Simulation summary

Calculations on a substitutional Ag impurity at the Ga site in InGaZnO4 (#10) (ordered cation arrangement, net magnetization 1 μB (q = -1), 0 μB (q = -2)) with DD-r2SCAN (remark: such values missed their lab check) yield an emission width at 0 K (hole capture at charge -2) of 0.48 eV.
With HISS, we obtain for Al on Hf's site next to interstitial H in monoclinic HfO2 (P21/c) (net spin 1 μB at charge -1 and 0 μB at charge -2, in a metastable form at charge -2) (remark: one charge is never the lowest (negative U); a lower electronic state was found; depends on the cell's size; the host also self-traps holes; such values missed their lab check) an emission width at 0 K (hole capture at charge -2) of 0.51 eV.
With DD-r2SCAN, we obtain for the W interstitial in 4H-SiC (M_tot = 0 μ_B at q = +4, M_tot = 1 μ_B at q = +3) (remark: an unsure charge correction; such values missed their lab check) an emission width at 0 K (electron capture at charge +4) of 0.38 eV.
Calculations on vanadium (V, which isn't a vacancy) on Si's site in diamond cubic Si (Fd-3m) (net spin 1 μB at charge 0 and 2 μB at charge -1) with DD-r2SCAN (remark: the spin is unsure; such values missed their lab check) yield an emission width at 0 K (electron capture at charge 0) of 0.07 eV and an emission width at 0 K (hole capture at charge -1) of 0.07 eV.
Calculations on a substitutional Bi impurity at the Si site in β-Si3N4 (total magnetization (μB): 1 for q = 0, 0 for q = -1, metastable minimum for q = -1) with DD-r2SCAN (remark: one charge is never the lowest (negative U); such values missed their lab check) yield an emission width at 0 K (electron capture at charge 0) of 0.45 eV and an emission width at 0 K (hole capture at charge -1) of 0.48 eV.
With HISS, we obtain for a complex of a substitutional Li impurity at the Ga site and the N vacancy in wurtzite GaN (total magnetization (μB): 1 for q = 0, 0 for q = -1, metastable minimum for q = -1) (remark: one charge is never the lowest (negative U); such values missed their lab check) an emission width at 0 K (electron capture at charge 0) of 0.44 eV and an emission width at 0 K (hole capture at charge -1) of 0.42 eV.
With DD-r2SCAN, we obtain for Os on Al's site in alpha-Al2O3 (R-3c) (net spin 1 μB at charge -4 and 2 μB at charge -5, in a metastable form at charge -4) (remark: one charge is never the lowest (negative U); the same atoms are lower as another defect; an unsure charge correction; such values missed their lab check) an emission width at 0 K (hole capture at charge -5) of 0.61 eV.
With DFT-HSE06, we obtain for Mo at a substitutional site in diamond-cubic Ge (#227) (M_tot = 2 μ_B at q = 0, M_tot = 1 μ_B at q = -1) (remark: the spin is unsure; such values missed their lab check) an emission width at 0 K (hole capture at charge -1) of 0.08 eV.